Calculated properties

| crystal | space group | functional | heat of formation [eV atom⁻¹] | experiment |
|---|---|---|---|---|
| rhombohedral MnZrO3 | R-3, #148 | HSE06 | -2.88 | - |
| orthorhombic LiRh2Zn3 | Cmmm, #65 | r2SCAN | -0.46 | - |
| triclinic V7O13 | P-1, #2 | r2SCAN+U | -2.48 | formation enthalpy -4811.5 kJ/mol (298 K) |
| monoclinic Sc3NiSi3 | C2/m, #12 | r2SCAN+rVV10 | -0.91 | - |
| tetragonal Cu5Ga9Se16 | P-4m2, #115 | r2SCAN | -0.61 | - |
| monoclinic MnOCl | P2_1/m, #11 | r2SCAN+rVV10 | -1.82 | - |
| β-Al2TiO5 | Cmcm, #63 | r2SCAN | -3.29 | formation enthalpy -2607 kJ/mol (298 K) |
| Sr2CrMoO6 | C2/m | r2SCAN+U | -2.73 | - |
| monoclinic Ba3La8CuF32 | Cm, #8 | PBEsol | -3.86 | - |
| trigonal Li5Ga4 | P-3m1, #164 | r2SCAN | -0.37 | - |
| monoclinic Zn4(P2S6)3 | C2/m, #12 | HSE06+D3 | -0.43 | - |
| rock salt PbSe | - | HSE06 | -0.61 | formation enthalpy -24.6 kcal/mol, or -0.533 eV/atom (298 K) |
| monoclinic Hg2Sb3Cl | C2/c, #15 | vdW-DF3-opt2 | -0.18 | - |
| orthorhombic Mo7ReS16 | Amm2, #38 | r2SCAN+rVV10 | -0.91 | - |
| Ca2PbN2 | P42/mbc | r2SCAN | -0.63 | - |
| orthorhombic Mg6Ge2Si | Immm, #71 | r2SCAN | -0.31 | - |